Calculated properties

According to HISS, Sn on Ga's site with added H near the interface of amorphous Al2O3 on β-Ga2O3(-201) (2.3 Å from interface 1 on the β-Ga₂O₃ side) (remark: one site in one model; shallow levels aren't counted; its depth differs with its charge) has a stable charge across the gap of β-Ga2O3 of 2 e.